Within PBE+U, F7MnTl2V in #74 is found to have a largest spin moment on one atom of 4.690 μB.